{"formula": "monoclinic Ag1 Ga1 Se1 Te1", "sg": "Cc, #9", "xc": "r2SCAN", "electronic permittivity by r2SCAN": 8.90}
{"formula": "tetragonal N1 P1 Th1 Zn1", "sg": "P4/nmm, #129", "xc": "r2SCAN", "electronic permittivity by r2SCAN": 10.48}
{"formula": "tetragonal Be1 Ge1 O4 Pb1", "sg": "I-4, #82", "xc": "r2SCAN", "electronic permittivity by r2SCAN": 3.92}
{"formula": "orthorhombic Li2ZnCl4 (dilithium tetrachlorozincate)", "sg": "Pmn2_1, #31", "xc": "r2SCAN", "electronic permittivity by r2SCAN": 2.62}
{"formula": "trigonal As2 Ca1 Mg2", "sg": "P-3m1, #164", "xc": "r2SCAN", "electronic permittivity by r2SCAN": 7.67}
{"formula": "orthorhombic RbBr3 (rubidium tribromide)", "sg": "Cmcm, #63", "xc": "r2SCAN", "electronic permittivity by r2SCAN": 3.95}
{"formula": "chalcopyrite ZnGeAs2", "sg": "I-42d", "xc": "r2SCAN", "electronic permittivity by r2SCAN": 13.33}
{"formula": "titania-II", "sg": "Pbcn, #60", "xc": "r2SCAN", "electronic permittivity by r2SCAN": 6.69, "lab value": "TiO2 (rutile, P42/mnm): electronic permittivity = 7 (single crystal, direction not clearly stated)"}
{"formula": "cubic Ca1 Cl6 Cs2 Ge1", "sg": "Fm-3m, #225", "xc": "r2SCAN", "electronic permittivity by r2SCAN": 3.19}
{"formula": "monoclinic Cs1 S2 Te1 Tl1", "sg": "Cc, #9", "xc": "r2SCAN", "electronic permittivity by r2SCAN": 6.75}
{"formula": "As2Te2Se", "sg": "R-3m", "xc": "r2SCAN", "electronic permittivity by r2SCAN": 32.90}
{"formula": "rhombohedral Au1 Na3 S2", "sg": "R-3c, #167", "xc": "r2SCAN", "electronic permittivity by r2SCAN": 4.04}
{"formula": "monoclinic Br2 Nb1 S1", "sg": "C2, #5", "xc": "r2SCAN", "electronic permittivity by r2SCAN": 6.28}
{"formula": "Cs2SnBiAs", "sg": "C2/m", "xc": "r2SCAN", "electronic permittivity by r2SCAN": 6.78}
{"formula": "rhombohedral B2O3 (boric oxide)", "sg": "R3, #146", "xc": "r2SCAN", "electronic permittivity by r2SCAN": 2.17}
{"formula": "Zn2PCl", "sg": "I-42d", "xc": "r2SCAN", "electronic permittivity by r2SCAN": 5.53}
{"formula": "triclinic Ba1 O6 Sr1 Te2", "sg": "P1, #1", "xc": "r2SCAN", "electronic permittivity by r2SCAN": 3.46}
{"formula": "monoclinic B1 Cs3 P2", "sg": "C2/c, #15", "xc": "r2SCAN", "electronic permittivity by r2SCAN": 4.30}
{"formula": "BaAl2Te4", "sg": "P4/nbm", "xc": "r2SCAN", "electronic permittivity by r2SCAN": 6.19}
{"formula": "cubic spinel indium zinc sulfide", "xc": "r2SCAN", "electronic permittivity by r2SCAN": 6.52, "lab value": "ZnIn2S4 (layered): electronic permittivity = 6 (in the basal plane, 300 K, infrared)"}
{"formula": "rhombohedral Cd4 K1 P3", "sg": "R-3m, #166", "xc": "r2SCAN", "electronic permittivity by r2SCAN": 10.20}
{"formula": "brannerite-type zinc metavanadate", "sg": "C2/m, #12", "xc": "r2SCAN", "electronic permittivity by r2SCAN": 5.63}
{"formula": "ZnBe(SeCN)4", "sg": "P21", "xc": "r2SCAN", "electronic permittivity by r2SCAN": 3.08}
{"formula": "double perovskite NaCa2IO6", "xc": "r2SCAN", "electronic permittivity by r2SCAN": 3.17}